Within r2SCAN+rVV10, the reaction O-SiHMe(OEt)* + H2O → O-SiHMe(OH)* + EtOH (co-reactant's ligand exchange; following O-H* + SiHMe(OEt)2 → O-SiHMe(OEt)* + EtOH; the grafted Si is bonded to one O of the surface) on low-cristobalite SiO2(101) carrying 4.9 single (Q³) SiOH groups per 100 Å² (periodic cell with a 1.63 nm² cross section) is found to have a calculated energy gap of the unreacted thin slab including surface states of 6.05 eV, a calculated band gap Eg of the thin slab with surface states at the transition-state geometry of 5.32 eV and a calculated thin-slab Eg including surface states after reaction and desorption of any gaseous byproduct of 6.43 eV.